| Crystal | Symmetry | System | Functional | Remark | Result |
|---|---|---|---|---|---|
| monoclinic indium gallium zinc oxide | P2/m | N_O defect, ordered cation distribution, stable (not metastable) configuration for each charge state | HSE06 | the supercell may bias an open shell's anisotropy; not checked against measurements | lowest principal elastic dipole moment at charge 0 (positive sign: defect expands the lattice) 1.5 eV; middle principal value of the elastic dipole tensor Pij at q = 0 (positive = expands the crystal) 2.2 eV; largest principal value of the elastic dipole tensor in charge state 0 (positive for lattice expansion) 3.5 eV |
| the gas-phase dissociative electron attachment e⁻ + IrF3(OH) → IrF3⁻ + OH | - | - | PBE0-D3(BJ)//ωB97X-D3(BJ) | not checked against measurements; a ground state's spin is unsure | 0 K thermochemical threshold energy 0.44 eV |
| α-cristobalite SiO2(101) surface with a single-silanol density of 4.9 nm⁻² | - | reaction O-Si(nPr)Cl2* + H2O + H2O → O-Si(nPr)Cl(OH)* + HCl + H2O (co-reactant's ligand exchange; following O-H* + Si(nPr)Cl3 → O-Si(nPr)Cl2* + HCl; the grafted Si is bonded to one O of the surface), surface supercell of 1.63 nm² | ωB97M-V//r²SCAN+rVV10 with a CCSD(T) cluster correction | not checked against measurements | E_ads of both co-adsorbed molecules before reaction (negative if bound) -1.09 eV; reaction energy from separated reactants to separated products -0.24 eV; product-complex energy relative to the separated reactants (products adsorbed, not yet desorbed) -0.96 eV; total desorption energy of the two gaseous products 0.72 eV |
| wurtzite Al0.67Sc0.33N(0001) film sandwiched between Al-terminated CoAl(001) electrodes under short-circuit conditions | - | 8 cation planes thick, ordered alloy with zigzag chains of the rarer cation, CsCl-type CoAl strained to fit the film, abrupt single-domain model, at the interface that the polarization points toward | r²SCAN+rVV10 | not checked against measurements | height of the first electrode layer above the film's outermost cations 2.76 angstrom; rumpling of the electrode's first atomic plane 0.17 angstrom; areal charge density σ of the nearer electrode half from Bader analysis -3.00 e/nm²; Bader atomic charge averaged over the film's outermost N atoms -2.24 e; signed distance from the film's outermost cation plane to its outermost nitrogen atom (outward positive) -0.47 angstrom |
| m-hafnium dioxide | - | Si_Hf-Y_Hf complex, charge -1, C1 symmetry, local vibrational mode: the 2nd highest of 3, mainly a stretch of O-Si | r²SCAN | the structure may be metastable in r2SCAN | mode kinetic energy fraction on O at 1.64 Å from the defect's Si 0.58; fraction of the mode's kinetic energy localized on the defect's Si atom 0.26; mode kinetic energy fraction on O at 1.63 Å from the defect's Si 0.08 |
| AlN(0001), with NH2 on three in four of the top Al atoms and NH3 on the rest | - | reaction N-H* + MoO2Br2 → N-MoO2Br* + HBr, 1.00 nm² cell | ωB97M-V//r²SCAN+rVV10 | r2SCAN+rVV10 missed its lab check on barriers; the polar slab has an unscreened field | ETS − E(separated reactants) -0.10 eV |
| a free-standing (-111) film of 6 cation layers cut from monoclinic (P21/c) HfO2 | - | bare, doped with 1 Al for Hf and 1 interstitial H per 44 Å² cell, dopants in the second cation layer | LDA on r²SCAN+rVV10 geometries | the same calculation in r2SCAN+rVV10 missed its lab check | energy change on moving Al from the slab center to the given site (negative if downhill) -0.234 eV per Al |
| CH4(ads) on Mo(110) | - | - | detailed balance with unit sticking on rev-vdW-DF2 | this method missed its lab check on binding energies | log10(k_des/s⁻¹) at 200 °C 11.2; log10(k_des/s⁻¹) at 300 °C 11.2; log10(k_des/s⁻¹) at 400 °C 11.2 |